{"compound": "bare Ru(0001) surface", "system": "HfCl4 adsorbed on a full inhibitor layer of methanethiol (bound by MeSH → CH3S* + ½ H2; 6.3 per nm²), 1.57 nm² cell", "method": "r²SCAN+rVV10", "remark": "the inhibitors move aside, over an unknown barrier", "shortest adsorbate–surface Cl–Ru distance (Cl of the adsorbate, Ru of the surface) [Å]": 2.53, "nearest-neighbour distance from the molecule's Hf to inhibitor S [Å]": 2.66, "height of the precursor's Hf relative to the undisturbed layer's topmost non-H atom [Å]": 0.5, "sum of the Bader net atomic charges over the adsorbed molecule [e]": -0.20}